compound	symmetry	case	functional	remark	result
the aqueous cleavage of the Si-Si bond of SiH2(SiH3)-SiH3 (a cluster model of silicon) by HF2⁻	-	6 further explicit waters, etchant at 1 mol/L, associative path	LC-ωPBE-D3(BJ)/SMD//B3LYP-D4	this method missed its lab check; in ωB97M-V/SMD it lies below a neighboring minimum, so is no barrier from that side	ΔG_TS4 relative to the sum of the isolated reactants (transfer of 2 H, T = 25 °C) 114.4 kJ mol⁻¹
amorphous hydrogenated silicon-rich nitride (SiN:H) with 13 atomic percent hydrogen (simulation cell Si52N56H16)	-	one Ar atom, at one cell's bottleneck, in a ring of 6 Si and 5 N atoms, centred 0.92 Å from the nearest atom of the undisturbed glass, closest contact Ar to N 2.52 Å, at the transition state	r2SCAN+rVV10	the glass is a bond-switching model; bonds of the glass change	rigid-host harmonic ω_max of the guest 350 cm-1; 2nd highest guest harmonic frequency in the frozen-host approximation 230 cm-1
(110) surface of germanium with every outermost atom terminated by a single hydrogen atom	-	etch step (*Ge)(*GeH)2Ge(OH) + H2O(g) → (*GeH)2Ge(OH)2 + *GeH (H2O breaking the Ge-Ge back bond), supercell cross-section 1.36 nm²	HSE06-D3(BJ)//r2SCAN+rVV10 with a ωB97M-V cluster correction	r2SCAN+rVV10 missed its lab check on barriers; a higher saddle may lie on the way; the saddle covers only part of the step	activation energy from the adsorbed state 1.65 eV; transition-state energy relative to the separated reactants 1.30 eV; Ea (reverse) 0.96 eV
bare GaAs (110) substrate	-	O atom (bonded to C and Si; one of 2 alike) of intact adsorbed Si(OEt)4, adsorbed at an areal density of 0.74/nm²	HSE06 ΔSCF on r2SCAN+rVV10 geometries	its lab check passed, but had no case like this	O 1s binding energy (referenced to the vacuum level of the adsorbate-free surface, calibrated to one measured line) 537.81 eV
a-InGaZnO4 at a low density of 4.75 g/cm³	-	Ga atom (bonded to 4 O; 3.12 Å from the defect) at an O vacancy (charge +2; the missing O was bonded to 2 Ga and 2 Zn; nearest metals Ga at 1.7 Å, Zn at 2.1 Å, Ga at 2.5 Å, Zn at 2.7 Å and Ga at 3.1 Å)	LAK on r2SCAN geometries	such values missed their lab check; a learned potential made the glass; includes a lasting rearrangement of the glass; the sign means little, as η is near 1	gallium-71 quadrupolar coupling C_Q -8.7 MHz
HCOOH* → HCO* + OH* over Rh(211) precovered with acetylacetonate at 1.7 nm⁻²	-	1.78 nm² cell, acac: acetylacetonate	optB88-vdW//rev-vdW-DF2	the same calculation in rev-vdW-DF2 missed its lab check on clean surfaces' barriers; any barrier to entering the layer is left out	Ea,app (from the gas-phase reactant) -0.52 eV
cubic RuAl (ruthenium aluminide)	Pm-3m, no. 221	substitutional vanadium on the ruthenium site	optB86b-vdW on r2SCAN geometries	not checked against measurements	dissolution energy of V with elemental bulk V and Ru as reference states 0.74 eV
α-alumina	R-3c, no. 167	Ru(Al) center, charge +2, spin 3/2, about C3 symmetry, nucleus: Ru with 6 O at 1.89 to 1.96 Å, part of the defect and with the most spin	DD-PBE0 on HSE06 geometries	not checked against measurements	e²Qq/h for ¹⁰¹Ru 4.23 MHz
single S-for-Co substitution 4.1 Å under the mixed Al–Co termination of CoAl(110)	-	-	RPBE on rescaled rev-vdW-DF2 geometries	the same calculation in rev-vdW-DF2 missed its lab check on pure metals	substitutional formation energy (S from H2S(g) − H2(g), Co to ferromagnetic solid Co) 3.15 eV
rhombohedral perovskite lanthanum aluminate	-	(Mg(Al)–Si(Al)) defect complex, most favourable atomic arrangement for each defect charge	DD-r2SCAN	rough, as the host's stress is far from linear; not checked against measurements	relaxation volume ΔV_rel of the 0 charge state 2.1 Å^3; slope of the defect formation energy versus biaxial strain in the (001) plane (tensile positive) for charge state 0 -46 meV/%; dE_f/dε for uniaxial stress ∥ [100] (ε > 0 in tension, q = 0, min. over orientations) -16 meV/%; strain derivative of the defect formation energy for uniaxial stress along [100] (tensile strain positive), charge state 0, maximum over defect orientations -1 meV/%
(Mg, W) co-doped layered hexagonal GaN with 12.5% Mg and 4.17% W on the cation sites, layers held flat	-	zero stress, one Ga40Mg6W2N48 special quasirandom structure (SQS)	DFT-r2SCAN	not checked against measurements	energy referenced to the wurtzite polymorph 342.4 meV per formula unit
(101) surface of α-cristobalite SiO2 with a single-silanol density of 4.9 nm⁻²	-	surface O atom (bonded to Si, and to V of the adsorbate; 0.3 Å below the adsorbate-free surface's top heavy atom) beside the adsorbed product of the step O-VCl3* + H2O → O-VCl2(OH)* + HCl (earlier: VCl4 binds at O-H and loses Cl as HCl), adsorbed at an areal density of 0.61/nm²	r2SCAN ΔSCF on r2SCAN+rVV10 geometries	its lab check passed, but had no case like this; the product may have lower forms	O 1s binding energy (referenced to the vacuum level of the adsorbate-free surface, calibrated to one measured line) 537.37 eV; O 1s CLS relative to the substrate component -0.61 eV; initial-state part of BE(O 1s) − BE(substrate O 1s) 0.35 eV; relaxation contribution to the O 1s chemical shift with respect to the substrate peak -0.96 eV
shorted metal-ferroelectric-metal structure of Pca2_1 HfO2(001) with Mo(110) as top and bottom electrodes	-	8 cation planes thick, bcc Mo strained to fit the film, abrupt single-domain model, polarization counted from cubic fluorite, with 1/2 O added for each outermost cation at its top interface, polarized away from the top interface, at the interface that the polarization points away from	r2SCAN+rVV10	not checked against measurements	vertical distance between the outermost film cations and the electrode's surface plane 3.03 Å; buckling of the interfacial electrode plane 0.34 Å; σ_Bader (electrode half next to the interface) 6.73 e/nm²; average Bader charge per O atom in the film's outermost O layer -1.22 e; Δz_max of the film's O beyond its outermost cations 1.79 Å
zinc-blende GeSi	F-43m	O on Ge's site, ordered model, neutral, O relaxed off the site, like an interstitial beside a vacancy	HSE06 (partly with r2SCAN force constants) + T-matrix	not checked against measurements; from a small supercell, whose images affect the defect strongly; the real, disordered material conducts heat much less well	first (lowest) phonon-scattering resonance frequency, from phase shifts, whether sharp or broad 2.2 THz
silver interstitial in methylated silica glass (SiCOH) with two methyls per three silicon atoms	-	cell average, taking the minimum-energy configuration from each cell	PBEsol on r2SCAN geometries	not checked against measurements; the glass is a bond-switching model	transition level ε(+1/0) measured from the VBM 3.44 eV; transition level ε(0/-1) measured from the VBM 3.91 eV
beta-Ga2O3	C2/m	Li on Ga's site next to interstitial H, on the Ga site with 4 O neighbours at a mean 1.84 Å, net spin 2 μB at charge +1 and 1 μB at charge 0	HISS	-	ΔQ (+1/0) 2.45 amu^½ Å; ΔR_max between charge states +1 and 0 0.19 Å
H/IrAl(110) (Al/Ir termination, I precoverage 4.9 nm⁻²)	-	cell cross-section 1.02 nm^2	rev-vdW-DF2	this method missed its lab check on clean surfaces	reaction energy of formation from gaseous H2 -0.32 eV; ΔE_ads relative to the clean surface (positive = weaker adsorption) 0.30 eV
vacancy-compensated Sr-doped HfO2 in the antipolar Pbca structure, 6.25% Sr on cation sites, 3.12% V_O on O sites	-	epitaxial constraint: polar phase (001), biaxial strain +2%, orientation of lowest energy for this phase, 1 SQS, Hf30Sr2O62	DFT-r2SCAN	not checked against measurements	total energy relative to the ferroelectric orthorhombic (Pca2_1) film -27.8 meV per formula unit
phosphorus segregated at the Cu(001)∥TiN(001) coincidence interface	-	lowest-energy interstitial site, 1 solute per 0.83 nm², 13:9 surface-cell coincidence, twist 33.7°, TiN strain 1.5% and 1.5%	DFT-r2SCAN	not checked against measurements; an idealized interface, with no sites tried inside the TiN	energy of the segregated solute minus that of the solute on a substitutional site in bulk Cu -0.85 eV
rutile-structured TiO2 with 2 gallium substituted for titanium and 1 missing oxygen atom per 8 formula units	-	lowest-energy configuration found, (101) film coherently strained to IrO2, space group P1, ideal rutile axes	DFT-PBEsol	not checked against measurements; for one orientation of the dopants; the film keeps a shear from its dopants' order; undoped rutile TiO2 comes out much too soft; includes local shifts around the defects	ionic polarization P_ion (nominal charges) 11.9 μC cm⁻²
Ni replacing W at the (114)[1-10] STGB in C11b WSi2	-	Γ = 1/0.82 atoms/nm²	DFT-PBEsol	not checked against measurements	energy change on moving the solute from a substitutional site in bulk WSi2 to the most stable segregation site -1.70 eV
amorphous In-Ga-Zn oxide (In:Ga:Zn = 2:3:1)	-	O atom (bonded to 3 Ga; 2.24 Å from the defect) at an O vacancy holding one H (charge +1; as H on metal; the missing O was bonded to 1 In and 2 Ga; nearest metals Ga at 1.6 Å, In at 2.5 Å, Ga at 2.8 Å, Ga at 2.8 Å and In at 3.2 Å)	DFT-r2SCAN	such values missed their lab check; a learned potential made the glass; includes a lasting rearrangement of the glass	¹⁷O C_Q 5.17 MHz; η (EFG) 0.79
V_O defect in the interface region of HfO2 on GaN(0001)	-	a-HfO2/GaN(000-1) N-face, interface 2, 1.9 Å into the a-HfO2, site bonded to 2 Hf	DFT-HSE06	one site in one model; one charge is only metastable; a nearby site is lower; a lower state of another sort isn't counted; includes a wider rearrangement of the stack; not converged with the cell's size; a lower structure may be missing; this method missed its lab check	thermodynamic charge transition level ε(+2/-1) referenced to the GaN valence band maximum 3.56 eV; depth of the (+2/-1) level below the GaN conduction band minimum -0.35 eV; Et − Ev (+2/-1), a-HfO2 4.34 eV; (+2/-1) charge transition level below the CBM of amorphous HfO2 1.22 eV
Pca2₁ Hf0.5Zr0.5O2 with Ge on 6.25% and Ti on 6.25% of the cation sites	-	no applied stress, one quasirandom Hf14Zr14Ge2Ti2O64 supercell, single-domain homogeneous reversal, Pbcm-mediated, O crossing from one side of the cation planes to the other	r2SCAN+rVV10	this method missed its lab check; real films switch at far lower fields	intrinsic coercive field from the maximum slope of the switching path, forward 16.1 MV/cm; Ec (intrinsic, max. path slope, backward) 16.1 MV/cm
hexagonal Ru (ruthenium)	P6_3/mmc, no. 194	unsupported (11-20) film with a thickness of 0.68 nm, made, 5 atomic layers thick, top surface covered by an ordered hydrogen overlayer at 5 atoms nm⁻²	DFT-r2SCAN	this method missed its lab check on elements' work functions; magnetic here, unlike the bulk, perhaps spuriously	WF (avg. of top and bottom faces) 4.64 eV
polar orthorhombic (Pca21) Hf0.5Zr0.5O2 with Mg on 3.12% of the cation sites and Ta on 6.25% of the cation sites	-	stress-free, one quasi-random Zr15Hf14Ta2MgO64 cell, uniform polarization reversal with the polar and spacer layers swapping roles	r2SCAN+rVV10	not checked against measurements	energy of the switched state relative to the initial state, with the dopant sites unchanged -0.9 meV per formula unit; half of the polarisation reversal 2P_s along the c-axis 53.5 μC cm⁻²
amorphous HfO2 with a surface OH density of 6.7 nm⁻²	-	band of the bend of OH bonded to two Hf (mixed with the symmetric Hf-O stretch of OH bonded to two Hf; the 7th highest in wavenumber of 7 such; one mode per cell) at the reacting site after the step O-HfCl3* + H2O → O-HfCl2(OH)* + HCl (earlier: HfCl4 binds at O-H and loses Cl as HCl), supercell cross-section 1.2 nm²	r2SCAN+rVV10	one small patch, and a learned potential made the glass; the product may have lower forms	relative contribution of the named vibration to the band 68 %
amorphous indium-gallium oxide (1:5 In:Ga)	-	O atom (bonded to 1 In and 2 Ga; 3.93 Å from the defect) at an O vacancy (charge +2; the missing O was bonded to 3 Ga; nearest metals Ga at 2.2 Å, Ga at 2.3 Å, Ga at 2.3 Å, Ga at 3.4 Å and In at 3.4 Å)	HSE06 on r2SCAN geometries	such values missed their lab check; a learned potential made the glass	¹⁷O C_Q 4.99 MHz
aqueous Ge-O scission with HF2⁻ as the etching species (Ge(OH)F2-OGe(OH)3 cluster for GeO2)	-	explicit solvation by 3 further H2O, 1 mol dm⁻³ etchant, by an associative mechanism	ωB97M-V/C-PCM//B3LYP-D4	this method missed its lab check	Gibbs free energy of the first intermediate (adduct) relative to the separated reactants at 25 °C -17.7 kJ mol⁻¹; G_rel of the second TS (H transfer and Ge–F bond formation, 25 °C, zero at the isolated reactants) -10.0 kJ mol⁻¹; Gibbs free energy of the second intermediate (adduct) relative to the separated reactants at 25 °C -43.2 kJ mol⁻¹; G_rel of the 3rd TS (Ge-O bond-breaking step, T = 25 °C, zero at isolated reactants) -25.2 kJ mol⁻¹; ΔG(separated reactants → adduct IM3) at 25 °C -47.3 kJ mol⁻¹
cubic W (tungsten)	Im-3m, no. 229	step edge parallel to [0-11] (vicinal tilt toward (100)) between (211) terraces, average over 12-fold coordinated W atoms (neighbors within 3.28 Å) on the stepped (311) surface with 7.3 Å wide terraces and unreconstructed single-layer steps	DFT-PBEsol	-	atomic shift from the bulk-truncated position perpendicular to the vicinal plane (positive toward the vacuum) 0.04 Å; mean bond-length relaxation (d − d_bulk)/d_bulk -0.6 %; centre of the occupied d band (εd − EF) -2.69 eV
entrance-channel complex of the gas-phase InCl3 + H2O2 → In(OOH)Cl2 + HCl protolysis	-	singlet spin state	r2SCAN-D4//ωB97X-D3(BJ)	not checked against measurements	ΔH_298 with respect to the isolated reactants -76.6 kJ mol⁻¹
free-standing (110) slab of nonpolar orthorhombic (Pbcn) ZrO2 with 6 cation layers	-	indexed with a = 5.0 Å, b = 5.6 Å, c = 5.2 Å, no adsorbates, symmetry imposed	one-shot HSE06 on r2SCAN+rVV10 orbitals and geometries	not checked against measurements	parent bulk phase energy with the monoclinic (P21/c) bulk set to zero 108.6 meV per cation